Computed values

| Crystal | Symmetry | Method | Formation energy [eV atom⁻¹] | observed |
|---|---|---|---|---|
| AsNaPtS2 | P21 | rev-vdW-DF2 | -0.66 | - |
| NiO8Ti3 | Cmmm | r2SCAN+U | -2.58 | - |
| AlCdLa3S7 | P63 | r2SCAN+rVV10 | -2.00 | - |
| SnTe | I4/m | r2SCAN+rVV10 | -0.23 | SnTe (Fm-3m): formation enthalpy -59.4 kJ/mol |
| Be2O3Zn | Imm2 | r2SCAN+rVV10 | -2.52 | - |
| Ba8Sr8Ca7GdTaMo7O48 | P1 | r2SCAN meta-GGA | -2.99 | - |
| kyawthuite (BiO4Sb) | - | HSE06 hybrid DFT | -1.34 | - |
| Mg2SnTe4 | I-4 | r2SCAN+rVV10 | -0.63 | - |